First-principles data

Crystal, Space group, System, Functional, Remark, Result
transition state of the first step in aqueous-phase Sn-O cleavage of the SnO2 model compound Sn(OH)2F-OSn(OH)3 by F⁻, -, "3 further explicit waters, etchant at 1 mol/L, a path on which the metal first binds the new group; at this point: Sn-F forms", B3LYP-D4/C-PCM, -, interatomic distance r(Sn-O) for the bond to the departing group 2.126 angstrom; imaginary frequency magnitude 85 cm-1; Sn···F distance for the bond being formed 2.986 angstrom; ∠(incoming group···central atom–leaving group) 74 °
amorphous SiO2 film surface with an areal OH density of 4.1/nm², -, "Mo(C6H6)2 adsorbed on a full inhibitor layer of bis(dimethylamino)dimethylsilane (bound by SiMe2(NMe2)2 + H* → SiC4H12N* + C2H7N; 2.1 per nm²), less one molecule per cell,, surface cell area 1.45 nm²", r2SCAN+rVV10, not checked against measurements; a structure isn't fully relaxed; one patch of a glass that a learned potential made; the reference layer relaxed to a lower form; the slab has a lower form, "molecular E_ads, negative for exothermic adsorption -0.74 eV"
anatase TiO2 supercell of 8 formula units with 1 Ba and 2 Ta substituting for Ti, -, "most stable configuration found, fully relaxed cell", DFT (PBEsol), the same calculation in r2SCAN+rVV10 missed its lab check; the rutile cell is probably only metastable; the rutile cell is partly reconstructed; these methods wrongly put other TiO2 phases below rutile, ΔE_tot w.r.t. the rutile-type phase -121.1 meV per formula unit
H interstitial in amorphous In-Ga-Zn-O (In:Ga:Zn = 1:1:4), -, sample average, DD-PBE0, a learned potential made the glass; not checked against measurements, "(+1/-1) transition level below the conduction band minimum (most stable site for each charge state, hydride only for charge -1) -0.41 eV"
hexagonal SrGaSn, P63/mmc, r2SCAN-optimized geometry, r2SCAN + Boltzmann transport with a constant relaxation time, this method missed its lab check on Hall coefficients for a constant mean free path; so anisotropic that a polycrystal's value can lie far from the mean, "normal Hall coefficient at 295 K (low field along a, negative for n-type conduction) -6.93 ×10⁻¹⁰ m³/C; ordinary weak-field Hall coefficient at 295 K with the field along the c axis (negative for electron-like carriers) -0.310 ×10⁻¹⁰ m³/C; directional mean of the ordinary Hall coefficient for ω_cτ ≪ 1 at 295 K (R_H < 0 for electrons) -4.72 ×10⁻¹⁰ m³/C"
interstitial C at the Σ7 (321)[-111] symmetric tilt grain boundary in CsCl-type RuAl, -, one solute atom per 1.00 nm², DFT (PBEsol), not checked against measurements, "E_seg,min (bulk interstitial reference in RuAl, negative = bound) -1.22 eV"
beta-silicon nitride, P63/m, "interstitial platinum atom (Pt_i), charge -2, atom: Pt with 5 Si at 2.47 to 3.10 Å and 9 N at 2.65 to 2.97 Å, part of the defect", PBEsol ΔSCF on r2SCAN geometries, "such values missed their lab check, which had only other elements; less sure, as charge may have moved towards the hole", Pt 4f XPS chemical shift vs. Pt on the Si site (q = 0) -4.75 eV
ScF3(100) at its fivefold site, -, "reaction Sc(OCH3)2* + F* + CH3OH(g) → Sc(OCH3)3* + HF(g) at a top Sc atom (originally bonded to 5 F), 1.62 nm² cell", HSE06-D3(BJ)//r2SCAN+rVV10, not checked against measurements; a state may be metastable, reaction energy of ligand uptake 0.92 eV
"rearranged form of amorphous InGaZnO4 with OH, after adsorbing 6.9 HF per nm²", -, "reaction HF(g) → HF(surface, split or whole), 1.16 nm² cell", r2SCAN+rVV10, "not checked against measurements; a rebuilt layer, which a real surface needn't reach; one patch of a glass that a learned potential made", "mean reaction energy between zero coverage and this coverage -1.28 eV; avg. reaction energy, initial coverage 5.2 nm⁻², final coverage as stated -1.10 eV"
electron-attachment-induced cleavage of vapor-phase B(GeH3)Cl2 into neutral B(GeH3)Cl and the atomic chlorine anion, -, -, ωB97M-V//ωB97X-D3(BJ), not checked against measurements, thermodynamic threshold energy at 0 K 1.58 eV
breakdown of Rh(C2H5)(PF3)2 already adsorbed on rhodium (111) into Rh(PF3)2* and C2H5*, -, -, RPBE//rev-vdW-DF2, -, activation energy (E_a) relative to the adsorbed reactant state 0.67 eV
regular In–O bond near the interface between amorphous In3GaZn2O8 and amorphous HfO2 on top of it, -, "2.3 Å into the amorphous In3GaZn2O8 from interface 1, total charge 0, reaction: among the atoms of In-O + HF, a step that breaks O-H and forms O-H", r2SCAN+rVV10, one path at one site in one model; not checked against measurements, energy change of the reaction (products minus reactants) 0.40 eV